First-principles data

Q: What does GLLB-SC give for ordered Sn0.25Ge0.75Se0.5S0.25Te0.25 [#6]?
A: The electron effective mass m* is 0.79 m_e.

Q: What does r2SCAN+SOC give for HfS [#109] (-3% biaxial strain in the (001) plane)?
A: The volume is 16.4 Å^3/atom.